Simulation summary

## excess Hf atom in non-crystalline TaN, relaxed from the largest voids, site-averaged
PBEsol on r2SCAN geometries results
remark: the same calculation in r2SCAN missed its lab check; a learned potential made the glass; an estimate, as the glass settled further at some sites; single hops understate the barrier to diffusion
solution energy at the transition state of the lowest-barrier hop (bulk Hf reference): 1.03 eV